Computed values

ordered Mg0.5Zn0.5O in R3m
functional: DFT-PBEsol
softest optical mode frequency at q = 0 (negative if unstable): 72.48 1/cm
ε∞ (isotropic average): 3.942
long-wavelength index of refraction (isotropic average): 1.985

Au2ZnSiS3Se in Cm
functional: PET-OMat-S (machine-learned potential)
softest optical mode frequency at q = 0 (negative if unstable): 32.51 1/cm

Ti-W compound TiW4 in I4/m
functional: DFT-PBEsol
softest optical mode frequency at q = 0 (negative if unstable): 153.9 1/cm

Li-La-Rh compound Li2LaRh in Cmcm
functional: PET-MAD-S 1.6 (machine-learned potential)
softest optical mode frequency at q = 0 (negative if unstable): 40.59 1/cm

ordered GaSe0.5S0.5 in R3m, biaxially strained by +2% in the (0001) plane
functional: DFT (LDA)
softest optical mode frequency at q = 0 (negative if unstable): 64.02 1/cm

Mg3HgZn3S7 in R3m
functional: PET-OMat-S (machine-learned potential)
softest optical mode frequency at q = 0 (negative if unstable): 22.32 1/cm

Co-Au-Ga compound CoAu2Ga2 in P3m1
functional: DFT-r2SCAN
remark: doubtful
softest optical mode frequency at q = 0 (negative if unstable): 59.04 1/cm

ordered Hf0.8Zr0.2Fe in P4/mmm
functional: DFT-PBEsol
softest optical mode frequency at q = 0 (negative if unstable): 44.99 1/cm

calcium nickel silver arsenide Ca2Ni4AgAs3 in P-4m2
functional: PET-OMat-S (machine-learned potential)
softest optical mode frequency at q = 0 (negative if unstable): 54.35 1/cm

Mg-Zr compound Mg5Zr3 in I4/mmm
functional: MACE-MPA-0 (machine-learned potential)
softest optical mode frequency at q = 0 (negative if unstable): 105.7 1/cm

BaLaNO in Pca2_1
functional: MACE-MPA-0 (machine-learned potential)
remark: doubtful: it relaxed to a cell whose proportions differ from the given one's by over 8%
softest optical mode frequency at q = 0 (negative if unstable): 48.87 1/cm

Pd-Au-Cu-Sn compound Pd4AuCuSn2 in Pmmm
functional: DFT-r2SCAN
softest optical mode frequency at q = 0 (negative if unstable): 49.33 1/cm

HgMg7S6Se2 in P3m1
functional: PET-MAD-S 1.6 (machine-learned potential)
softest optical mode frequency at q = 0 (negative if unstable): 22.61 1/cm

LiSrHfNbO6 in F-43m
functional: DFT-PBEsol
softest optical mode frequency at q = 0 (negative if unstable): -203.7 1/cm
ε∞ (isotropic average): 4.981
long-wavelength index of refraction (isotropic average): 2.232
ne − no: 0.000

lead nickel oxide PbNiO3 in Pm-3m
functional: DFT-PBEsol
softest optical mode frequency at q = 0 (negative if unstable): -72.47 1/cm

As2SSe2 in C2/m
functional: PET-OMAD-S+D3(BJ) (machine-learned potential)
softest optical mode frequency at q = 0 (negative if unstable): 61.74 1/cm

In-Bi compound InBi in P4/nmm
functional: MACE-MPA-0 (machine-learned potential)
softest optical mode frequency at q = 0 (negative if unstable): 34.02 1/cm

indium bismuth selenide In4BiSe3 in I4/mmm
functional: DFT-PBEsol
softest optical mode frequency at q = 0 (negative if unstable): 21.35 1/cm

scandium hafnium arsenide ScHf2As in Cmcm
functional: DFT-HSE06
softest optical mode frequency at q = 0 (negative if unstable): 77.91 1/cm

calcium tantalum oxide Ca2Ta2O7 in P2_1
functional: DFT-r2SCAN
softest optical mode frequency at q = 0 (negative if unstable): 48.61 1/cm
ε∞ (isotropic average): 4.164
long-wavelength index of refraction (isotropic average): 2.041

ordered In0.8Ga0.2Sb in I-4
functional: SevenNet-l3i5+D3(BJ) (machine-learned potential)
softest optical mode frequency at q = 0 (negative if unstable): 37.88 1/cm

Ba-Co compound Ba3Co in Cmmm
functional: MACE-MPA-0 (machine-learned potential)
softest optical mode frequency at q = 0 (negative if unstable): 39.35 1/cm

Mg2GeO4 in C2/m
functional: DFT-PBEsol
softest optical mode frequency at q = 0 (negative if unstable): 104.6 1/cm
ε∞ (isotropic average): 3.608
photon energy at which the absorption coefficient reaches 10 μm⁻¹: 4.580 eV
R at 589 nm: 10.82 %
refractive index at 589 nm: 1.980
k at 589 nm: 0.000
observed: Mg2GeO4 (spinel, Fd-3m): refractive index = 1.768 (at 589 nm)

RhPdBi in P4/nmm
functional: DFT-HSE06
softest optical mode frequency at q = 0 (negative if unstable): 53.64 1/cm